Relaxed structures from a DFT study of an adlayer of CH3C on Si-terminated tetragonal WSi2(112)

They can include metastable forms and reference structures, such as a clean host or a free molecule. Learned potentials proposed many of the starting structures, and made any amorphous part.

A slab (Si60W24), relaxed in rev-vdW-DF2 with the first 48 atoms held:
84
Lattice="12.8777 0 0 -3.2607 9.6582 0 0 0 25" pbc="T T F"
Si 3.079 3.092 6
Si 9.518 3.092 6
Si -0.154 6.311 6
Si 6.285 6.311 6
Si 3.051 9.531 6
Si 9.49 9.531 6
Si 5.51 2.3 6.67
Si 11.949 2.3 6.67
Si 2.276 5.519 6.67
Si 8.715 5.519 6.67
Si -0.957 8.739 6.67
Si 5.482 8.739 6.67
W 1.479 1.485 7.322
W 7.918 1.485 7.322
W 4.685 4.705 7.322
W 11.124 4.705 7.322
W 1.451 7.924 7.322
W 7.89 7.924 7.322
Si 3.887 0.671 7.973
Si 10.326 0.671 7.973
Si 0.654 3.89 7.973
Si 7.093 3.89 7.973
Si 3.86 7.109 7.973
Si 10.299 7.109 7.973
Si 3.085 3.098 8.643
Si 9.524 3.098 8.643
Si -0.148 6.317 8.643
Si 6.29 6.317 8.643
Si 3.057 9.537 8.643
Si 9.496 9.537 8.643
W 5.493 2.283 9.294
W 11.932 2.283 9.294
W 2.26 5.503 9.294
W 8.699 5.503 9.294
W -0.973 8.722 9.294
W 5.465 8.722 9.294
Si 1.462 1.468 9.946
Si 7.901 1.468 9.946
Si 4.668 4.688 9.946
Si 11.107 4.688 9.946
Si 1.435 7.907 9.946
Si 7.874 7.907 9.946
Si 3.893 0.676 10.616
Si 10.332 0.676 10.616
Si 0.66 3.896 10.616
Si 7.099 3.896 10.616
Si 3.866 7.115 10.616
Si 10.304 7.115 10.616
W 3.078 3.09 11.27
W 9.516 3.09 11.27
W -0.155 6.31 11.27
W 6.283 6.31 11.27
W 3.05 9.529 11.27
W 9.489 9.529 11.27
Si 5.505 2.3 11.881
Si 11.944 2.298 11.882
Si 2.272 5.518 11.881
Si 8.711 5.519 11.881
Si -0.961 8.738 11.881
Si 5.477 8.738 11.881
Si 1.465 1.457 12.764
Si 7.904 1.458 12.759
Si 4.67 4.677 12.765
Si 11.11 4.676 12.762
Si 1.437 7.896 12.763
Si 7.876 7.895 12.764
W 3.918 0.704 13.178
W 10.355 0.704 13.177
W 0.684 3.923 13.177
W 7.123 3.924 13.177
W 3.89 7.143 13.178
W 10.329 7.143 13.178
Si 3.089 3.052 13.885
Si 9.528 3.054 13.884
Si -0.145 6.272 13.885
Si 6.295 6.273 13.884
Si 3.061 9.492 13.885
Si 9.5 9.494 13.884
Si -0.738 2.221 14.388
Si 5.708 2.217 14.387
Si 2.47 5.437 14.387
Si 8.909 5.439 14.388
Si -0.764 8.659 14.387
Si 5.678 8.657 14.387
